Computed values

## substitutionally Ta-doped Σ5 (310)[001] symmetric tilt GB in fcc Cu, 40-site bicrystal (narrowest width 3.6 Å, GBs 12 Å apart) with one Ta per 0.20 nm² of GB, stretched normal to the GB plane at 0 K with the lateral cell vectors frozen, strain defined with respect to the clean GB cell's length
r2SCAN meta-GGA results
remark: not fully relaxed
maximum void radius under 24% tensile strain, atomic radii not subtracted: 2.8 Å
peak sideways sliding between neighbouring atoms at ε = 24%: 0.9 Å